First-principles data

compound & space group & system & functional & remark & result \\
\hline
corundum (Al2O3) & - & H at an interstitial site complexed with a C atom occupying an Al lattice site, charge -1, spin 1/2, about C1 symmetry, nucleus: O with 1 C at 1.42 Å and 3 Al at 1.93 to 2.02 Å, 1.42 Å from the atom with the most spin & r²SCAN on HSE06 geometries & this charge is never the stable one; in a test radical the isotropic part was over 25% off the all-electron value & isotropic part of the ¹⁷O hyperfine tensor -33.3 MHz; ¹⁷O dipolar hyperfine coupling T (A∥ = a_iso + 2T) -11.7 MHz \\
a free-standing (100) film of 6 cation layers cut from rutile (P42/mnm) TiO2 & - & at +2% biaxial strain, bare & LDA on r²SCAN+rVV10 geometries & not checked against measurements & surface energy (mean of both faces, relative to the equally strained crystal) 1.01 J m⁻²; vacuum-level difference ΔE_vac between the two sides (absolute value) 0.00 eV \\
polar orthorhombic (Pca21) ZrO2 with Sc on 12.5% of the cation sites and F on 6.25% of the anion sites & - & stress-free, one quasi-random Zr28Sc4O60F4 cell, single domain, axis 1 the long one and 3 along the polarization as counted from fluorite & HSE06 & not checked against measurements & piezoelectric stress constant e33 -1.13 C/m2; piezoelectric stress constant e31 -1.84 C/m2; piezoelectric stress constant e32 -1.62 C/m2; piezoelectric stress constant e15 -0.37 C/m2; piezoelectric stress constant e24 0.50 C/m2 \\
reaction Zr(N(CH3)2)(Cp)* → Zr(Cp)* + N(CH3)2* on Si-terminated ZrSi2(021) (axes c < a < b) & - & - & harmonic transition-state theory on RPBE//rev-vdW-DF2 & - & decadic logarithm of the forward rate coefficient in s⁻¹ at 200 °C 13.0; decadic logarithm of the forward rate coefficient in s⁻¹ at 300 °C 13.1; decadic logarithm of the forward rate coefficient in s⁻¹ at 400 °C 13.1; log10 of the backward rate constant in site⁻¹ s⁻¹ at 300 °C and unit coverages 5.0 \\
clean NiSi(010) (Pnma setting, b the shortest axis) & - & surface Si atom (bonded to 4 Ni and Si, and to C of the adsorbate; 0.2 Å above the adsorbate-free surface's top heavy atom; one of 2 alike) beside reacted InMe3 (split into CH3In (on Ni and Si) and 2 × CH3 (on Si)), θ = 0.89 nm⁻² & r²SCAN+rVV10 & the thin slab distorts; the surface is metastable, as it has a lower form; other products may be lower & shortest Si–Ni bond length 2.27 angstrom; longest Si–Ni bond length 2.38 angstrom; internuclear distance of the silicon-silicon bond 2.57 angstrom; Si–C bond length to the adsorbate 1.89 angstrom \\
gaseous TeO2F & - & name: fluorodioxotellurium & binary-encounter-Bethe (BEB) theory on Hartree-Fock orbitals with an ωB97M-V threshold & not checked against measurements & total cross section for ionization by electron impact at 100 eV 6.93 Å²; total cross section for ionization by electron impact at 200 eV 6.02 Å²; total cross section for ionization by electron impact at 500 eV 3.80 Å²; total cross section for ionization by electron impact at 1000 eV 2.37 Å² \\
the reaction Al(N(CH3)2)I2* → Al(N(CH3)2)I* + I* on Al-terminated θ-CuAl2(001) & - & - & RPBE//rev-vdW-DF2 & this method puts whole depositions too far uphill & energy of reaction with all species adsorbed separately -0.27 eV \\
AlN & - & Si atom occupying a N lattice site, charge +2, spin 3/2, about C3v symmetry, nucleus: Al with 4 N at 1.86 to 1.90 Å, 4.9 Å from the atom with the most spin, mean of 6 alike & r²SCAN on HSE06 geometries & the isotropic part lacks core polarization & a_iso(²⁷Al) 2.78 MHz; axial hyperfine coupling constant b of ²⁷Al with A∥ = a + 2b 0.61 MHz \\
reaction Co(acac)3(g) + 2 SiHCl3(g) + 13/2 H2(g) → CoSi2(s) + 2 CH2CO(g) + 5 C2H4(g) + CO(g) + 6 HCl(g) + 3 H2O(g) & - & acac: acetylacetonate & ωB97M(2) with measured sublimation enthalpies and rev-vdW-DF2's formation energy of the solid & the same calculation in ωB97M-V missed its lab check & ΔH_r at 298 K 8.84 eV \\
gaseous Fe(mmp)2 & - & mmp: 1-methoxy-2-methyl-2-propoxo & PBE0-D3(BJ) & - & μ 0.01 D; HOMO energy level -5.43 eV; calculated frontier orbital energy gap 5.06 eV; E_ZPVE 834.0 kJ mol⁻¹; standard molar entropy at 298 K 603 J/(mol K); wavenumber of the strongest IR-active mode in the harmonic approximation 1007 cm-1 \\
the gas-phase dissociative electron attachment e⁻ + BCl2(OiPr) → BCl(OiPr)⁻ (as loosely held pieces) + Cl & - & - & CCSD(T)//ωB97X-D3(BJ) & not checked against measurements & 0 K thermochemical limit for the reaction 3.88 eV \\
(001)-(2×1) surface of Si, clean away from the reaction site & - & reaction CH2CH(CH3)2* → H* + CH2C(CH3)2(g) (β-hydride elimination; the group's β H atom goes to a surface Si atom that is two bonds from its site) at the two atoms of one dimer (Si-CH2CH(CH3)2 and Si-H), periodic surface cell, 2.36 nm² & r²SCAN+rVV10 & not checked against measurements; a state with two lone dangling bonds may have a lower, spin-polarized form & reaction barrier 1.25 eV; reverse activation barrier measured from the adsorbed final state 0.45 eV; energetic span of the reaction path, desorption included (largest rise from any state to a later one) 1.70 eV \\
gas-phase ion-pair formation e⁻ + InH(OMe)2 → In(OMe)2⁺ + H⁻ + e⁻ & - & - & ωB97M-V//ωB97X-D3(BJ) & not checked against measurements & 0 K thermochemical limit for the reaction 9.59 eV \\
process SeOCl(g) + e⁻ → SeO(g) + Cl⁺(g) + 2e⁻ & - & - & CCSD(T)//ωB97X-D3(BJ) & not checked against measurements & 0 K thermochemical limit for the reaction 15.14 eV \\
vacancy-compensated Al-doped Pca2₁ Hf0.5Zr0.5O2, Al on 6.25% of cation sites and vacancies on 1.56% of O sites & - & (001) film, -1% biaxial strain, Hf15Zr15Al2O63 SQS cell, single domain, axis 1 = long axis, axis 3 ∥ P (fluorite reference) & PBEsol & not checked against measurements & effective piezoelectric coefficient d33,f of a clamped film along the film normal -2.34 pm/V \\
reaction Al(C2H5)(Cp)* → Al(C2H5)* + (Cp)* on Al/Rh-terminated RhAl(110) & - & - & r²SCAN+rVV10//rev-vdW-DF2 & the same calculation in rev-vdW-DF2 missed its lab check & E_a from the adsorbed reactant 0.34 eV \\
BaAu2In2 & Pnma & r²SCAN geometry, b < a < c setting & r²SCAN + Boltzmann transport with a constant relaxation time & this method missed its lab check on Hall coefficients for a constant mean free path; so anisotropic that a polycrystal's value can lie far from the mean & ordinary R_H at 295 K (H ∥ a, low-field limit, negative if electron-like) 3.46 ×10⁻¹⁰ m³/C; 295 K ordinary Hall coeff. (low field, B along b, − for electrons, + for holes) 8.77 ×10⁻¹⁰ m³/C; initial slope dρ_H/dB of the ordinary Hall resistivity at 295 K for B ∥ c (negative if electron-like) 4.81 ×10⁻¹⁰ m³/C; direction-averaged ordinary low-field Hall coefficient R_H at 295 K (negative for electrons) 5.68 ×10⁻¹⁰ m³/C \\
a 5-atom Sb cluster on α-cristobalite SiO2(101) with 4.9 single silanols per nm² & - & lowest form found, unreacted with the surface & r²SCAN+rVV10 & this method missed its lab check & average adatom–adatom binding energy per atom of the cluster, isolated-adatom reference (positive = attractive) 2.06 eV; detachment energy of one atom to an isolated adatom 1.50 eV; average energy per atom needed to remove all atoms of the cluster from the surface to vacuum as free atoms 2.25 eV; fragmentation energy into adsorbed clusters of 3 and 2 atoms 2.33 eV \\
isolated B⁰–Ar⁰ atom pair & - & putative electronic ground state & scalar-relativistic r²SCAN & - & energy of the HOMO with the atoms 0.3 Å apart -1.92 eV; energy of the HOMO with the atoms 0.35 Å apart -2.17 eV; energy of the HOMO with the atoms 0.4 Å apart -2.28 eV; energy of the HOMO with the atoms 0.45 Å apart -2.32 eV; energy of the HOMO with the atoms 0.5 Å apart -2.30 eV; energy of the HOMO with the atoms 0.6 Å apart -3.85 eV \\
W (110), bare & - & 2,2,6,6-tetramethyl-3,5-heptanedione (enol) adsorbed, simulation cell cross-section 1.48 nm² & rev-vdW-DF2//r²SCAN+rVV10 & this method missed its lab check on desorption & energy change on adsorption of the intact molecule (negative if bound) -2.68 eV \\
polar orthorhombic (Pca21) HfO2 with La on 6.25% of the cation sites and compensating vacancies on 1.56% of the O sites & - & (001) film at -3% biaxial strain, one quasi-random Hf30La2O63 cell & r²SCAN+rVV10 & not checked against measurements & calculated band gap (counting any defect levels) 4.17 eV \\
amorphous HfO2 surface bearing 6.7 OH groups per nm² & - & inhibitor layer of pyridine (bound by pyridine → pyridine*), simulation cell cross-section 1.19 nm² & optB88-vdW//r²SCAN+rVV10 & r2SCAN+rVV10 missed its lab check on layers' densities and losses; one more molecule would fit; one patch of a glass that a learned potential made; this layer may not form & θ_sat, until sites run out or further molecules gain over 0.5 eV less than the first 1.7 molecules per nm² \\
WCoP & Pnma & r²SCAN geometry, b < a < c setting & r²SCAN with spin–orbit coupling & - & (ρ₀λ)_a, constant mean free path 49.2 ×10⁻¹⁶ Ω m²; ρ₀λ product along b (constant mean free path approximation) 15.9 ×10⁻¹⁶ Ω m²; ρλ along the c axis at constant λ 23.5 ×10⁻¹⁶ Ω m²; ρλ product (constant mean free path, from the direction-averaged conductivity) 23.8 ×10⁻¹⁶ Ω m² \\
the gas-phase dissociative ionization e⁻ + ZnH(OH) → ZnH⁺ + OH + 2 e⁻ & - & - & CCSD(T)//ωB97X-D3(BJ) & not checked against measurements & 0 K thermochemical limit for the reaction 12.30 eV \\
tetragonal (P42/nmc) ZrO2 with Mg on 6.25% of the cation sites and compensating vacancies on 3.12% of the O sites & - & clamped to the polar phase's (001) plane at -2% biaxial strain, in its own lowest orientation, one quasi-random Zr30Mg2O62 cell & HSE06 on r²SCAN+rVV10 geometries & not checked against measurements & calculated band gap (counting any defect levels) 5.56 eV \\
gaseous GaMe(OSiMe3) & - & name: methyl(trimethylsiloxo)gallium & ωB97M-V without VV10//ωB97X-D3(BJ) & - & dipole moment μ 1.11 D \\
bare (0001)-oriented ruthenium surface & - & Si atom (in C8H20N2Si; bonded to 2 N, and to 2 Ru of the surface) of reacted SiH2(NHtBu)2 (split into C8H21N2Si (on Ru) and H (on Ru)), θ = 0.63 nm⁻² & RPBE ΔSCF on r²SCAN+rVV10 geometries & not checked against measurements; other products may be lower & core-level Si 2p3/2 binding-energy shift (relative to Si bonded to 2 H and 2 N in gaseous SiH2(NHtBu)2, after adding the adsorbate-free surface's work function) -1.11 eV \\
monoclinic HfO2(001) film with TaC(001) top and bottom electrodes & - & Hf atom (bonded to 5 O at 2.06 to 2.45 Å and 1 C at 2.20 Å; 2.3 Å into the monoclinic HfO2(001) from the electrode's outer plane) in a stack & r2SCAN & one small model of the interface & ground-state QTAIM charge of Hf 2.56 e; core-hole-induced increase in on-site electron occupation for bands within about 1 eV of E_F 0.58 \\
reaction Mo(HN(CH3)2)(N(CH3)2)(NH2)* → Mo(N(CH3)2)(NH2)* + HN(CH3)2* on Mo/N-terminated β-Mo2N(001) & - & - & harmonic transition-state theory on optB88-vdW//rev-vdW-DF2 & the same calculation in rev-vdW-DF2 missed its lab check on barriers; only an estimate, as no saddle converged & decadic logarithm of the forward rate coefficient in s⁻¹ at 200 °C 5.4; decadic logarithm of the forward rate coefficient in s⁻¹ at 300 °C 6.9; decadic logarithm of the forward rate coefficient in s⁻¹ at 400 °C 7.9; log10 of the backward rate constant in site⁻¹ s⁻¹ at 300 °C and unit coverages 4.8 \\
Ta4 cluster on Ti(0001) & - & unreacted with the surface & RPBE & the same calculation in r2SCAN+rVV10 missed its lab check; the slab's magnetism may be an artefact & energy of the heaped or upright form less the flat-lying form 1.75 eV \\
Pd3Tl2Se2 & R-3m & after r2SCAN structural relaxation & PBEsol & - & (ρ₀λ)_a, constant mean free path 21.2 ×10⁻¹⁶ Ω m²; ρλ along the c axis at constant λ 22.5 ×10⁻¹⁶ Ω m²; ρλ product (constant mean free path, from the direction-averaged conductivity) 21.6 ×10⁻¹⁶ Ω m² \\
pre-reaction complex of the gas-phase protolysis NbI5 + CH3OH → Nb(CH3O)I4 + HI & - & singlet state & r²SCAN-D4//ωB97X-D3(BJ) & not checked against measurements & enthalpy minus the summed enthalpies of the isolated reactants, all at 298 K -61.1 kJ mol⁻¹ \\